Formula, Space group, System, Functional, Lattice mismatch strain with the MgO(001) substrate at the best simple match [%], Epitaxial strain on MgO(001) at the optimal symmetry-conserving lattice match [%], Lattice mismatch strain with MgO(001) for the best simple match that retains symmetry [%], Area of the smallest interface cell matching the MgO(001) substrate to within 2% [Å²]
Ti4CrN5, "I4/mmm, tetragonal", substrate: MgO(001), r2SCAN meta-GGA, 0.40, 0.40, 0.40, 9